Simulation summary

| Formula | Symmetry | Theory | Refractive-index anisotropy Δn at 230 nm (when below the direct energy gap) | Refractive index at 230 nm (for photon energies below the direct gap) |
|---|---|---|---|---|
| rhombohedral Cl$_6$MgTe | R$\bar{3}$ | r²SCAN+rVV10 with independent particles and G0W0's gap, at 230 nm | 0.317 | 2.67 |